{"formula": "Sn4CGe3", "sg": "Amm2, orthorhombic", "xc": "PBE", "cell volume per atom [Å3/atom]": 26.6}
{"formula": "NbTaCN", "sg": "Cm, monoclinic", "case": "Cm site ordering, fraction of unlike pairs = 75%", "xc": "PBE", "cell volume per atom [Å3/atom]": 11.2}
{"formula": "ScGe2SbSe5", "sg": "P3m1, trigonal", "xc": "rev-vdW-DF2", "cell volume per atom [Å3/atom]": 24.1}
{"formula": "Cu3CsS2", "sg": "P-3m1, trigonal", "case": "ε_[1-100] = -3%, uniaxial", "xc": "PBE", "cell volume per atom [Å3/atom]": 28.4}
{"formula": "TiNb3Li4", "sg": "Im-3m", "case": "-3% biaxial strain in the (111) plane", "xc": "LDA", "cell volume per atom [Å3/atom]": 13.9}
{"formula": "ordered AlAs0.5Sb0.5", "sg": "P3m1, trigonal", "xc": "WC", "cell volume per atom [Å3/atom]": 25.9}
{"formula": "GaAl5P3As3", "sg": "P3m1", "case": "at 1 GPa", "xc": "GFN1-xTB (tight binding)", "cell volume per atom [Å3/atom]": 21.4}
{"formula": "FeRhNi2", "sg": "Fm-3m", "xc": "LDA", "remark": "doubtful: a missing or small moment may come from starting with too little spin, or none", "cell volume per atom [Å3/atom]": 10.9}